Task: estimate the a search for surface states (r²SCAN) result for BaSr₂MgSi₂O₈ [P-3m1] (face: (1 1 0)).
Answer: computed part of the energy gap E_g taken up by surface states 1.72 eV, computed extent of occupied surface states into the band gap 0.54 eV and computed in-gap extent of unoccupied surface states below the bulk CBM 1.19 eV

Task: estimate the a search for surface states (r²SCAN) result for wurtz-stannite Cu₂CdSiS₄ (face: (1 1 0), atoms: as cut).
Answer: computed part of the energy gap E_g taken up by surface states 0.57 eV, computed extent of occupied surface states into the band gap 0.00 eV and computed in-gap extent of unoccupied surface states below the bulk CBM 0.57 eV

Q: What does a search for surface states (r²SCAN) give for SrCu₂GeSe₄ [Ama2] (remark: may differ on a face or cut of like energy)?
A: The computed part of the energy gap E_g taken up by surface states is 0.92 eV.

Q: What does a search for surface states (r²SCAN) give for ZnIn₂SnO₆ [R3] (remark: may differ on a face or cut of like energy; a learned potential puts a cut that couldn't be used 0.26 J/m² lower)?
A: The computed part of the energy gap E_g taken up by surface states is 0.85 eV and the computed extent of occupied surface states into the band gap is 0.85 eV.

Task: estimate the a search for surface states (r²SCAN) result for YSc3O6 [Ia-3].
Answer: computed part of the energy gap E_g taken up by surface states 0.36 eV, computed extent of occupied surface states into the band gap 0.36 eV and computed in-gap extent of unoccupied surface states below the bulk CBM 0.00 eV